DFT results

GFN1-xTB (tight binding) predicts that GeSi2N4 (space group Pm) (-1% uniaxial strain along [001]) (remark: doubtful) has an effective mass of electrons of 1.30 m_0.
PBEsol gives ordered W0.5Mo0.5O3 (space group P2_1) (ε_[010] = -0.75%, uniaxial) an a-axis lattice constant of 3.905 Å, a unit-cell parameter b of 7.427 Å, a lattice parameter c of 7.588 Å, a mass per unit volume of 5.671 g cm⁻³, a mean nearest-neighbor separation of 1.770 Å and a d_min(W–first shell) of 1.766 Å.